Computed values

rutile GeO2 (space group P42/mnm), Sr on Ge's site by HSE06 => distance from the Sr atom to its nearest neighbour, O (charge 0) 2.17 Å, displacement of the Sr atom from the lattice site (charge 0) 0.44 Å, distance from the Sr atom to its nearest neighbour, O (charge -1) 2.16 Å, displacement of the Sr atom from the lattice site (charge -1) 0.41 Å, distance from the Sr atom to its nearest neighbour, O (charge -2) 2.17 Å, displacement of the Sr atom from the lattice site (charge -2) 0.27 Å